DFT results

crystal	space group	case	method	result
PdNi3SiGe3	Pm	sheared by +2.25% between the [001] and [010] axes	PBEsol	average nearest-neighbor distance 2.342 Å; shortest bond length from Pd to its first coordination sphere 2.420 Å; first-shell Pd bond distance (max.) 2.888 Å
ordered Ge0.5Si0.5S2	I-4	uniaxially strained by +3% along [001], zero transverse strain	PBE	average nearest-neighbor distance 2.176 Å; shortest bond length from Si to its first coordination sphere 2.157 Å; first-shell Si bond distance (max.) 2.157 Å
Au4PbGeP4	Amm2	+2.25% biaxial strain in the (010) plane, other dimensions held	PBE	average nearest-neighbor distance 2.416 Å; shortest bond length from P to its first coordination sphere 2.230 Å; first-shell P bond distance (max.) 2.417 Å
L11 CuPt	R-3m	on the lattice of RhPt	r2SCAN	average nearest-neighbor distance 2.735 Å; average distance from the Cu site to its 12 nearest neighbors 2.741 Å
Sr2TiRuO6	I4/m	-3% (110) biaxial strain, out-of-plane dimension fixed	PBE	average nearest-neighbor distance 2.062 Å; shortest bond length from O to its first coordination sphere 1.898 Å; first-shell O bond distance (max.) 1.978 Å
HfZrC2	R-3m	+4.5% shear strain between [1-100] and [0001]	PBE	average nearest-neighbor distance 2.285 Å; shortest bond length from C to its first coordination sphere 2.280 Å; first-shell C bond distance (max.) 2.376 Å
ordered In0.5Ga0.5S	P-6m2	uniaxially strained by -2.25% along [1-100], zero transverse strain	PBE+D3(BJ)	average nearest-neighbor distance 2.428 Å; shortest bond length from S to its first coordination sphere 2.369 Å; first-shell S bond distance (max.) 2.491 Å
Bi	-	nanosheet	r2SCAN	average nearest-neighbor distance 3.018 Å; distance between the outermost atomic planes 1.713 Å; a 4.304 Å; average distance from the Bi site to its 3 nearest neighbors 3.018 Å